Computed values

We ran HSE06, on the structure from r2SCAN, of the electrons alone, at long wavelengths on NaBeAs [P6₃/mmc, hexagonal] and found that its refractive index in HSE06 is 2.658 and its birefringence in HSE06 is 0.398.
We ran HSE06, on the structure from r2SCANh, of the electrons alone, at long wavelengths on Lu₃CuSiS₇ [P6₃, hexagonal] and found that its refractive index in HSE06 is 2.560 and its birefringence in HSE06 is 0.036.